vdW-DF3-opt2 predicts that Sn3CuO4 (Amm2) has a density of states within about 0.2 eV of the Fermi level of 0.207 states/eV per atom.